HSE06 predicts that TaNb3S8 in Immm (remark: doubtful: the cell and its end members may not have kept one structure) has a ΔH$_{mix}$ relative to NbS$_2$ (P42/mnm) and TaS$_2$ (P42/mnm) of -2.827 meV per atom.

HSE06 gives TaNbS4 in I41md (remark: doubtful: the cell and its end members may not have kept one structure) a ΔH$_{mix}$ relative to NbS$_2$ (P42/mnm) and TaS$_2$ (P42/mnm) of -4.080 meV per atom.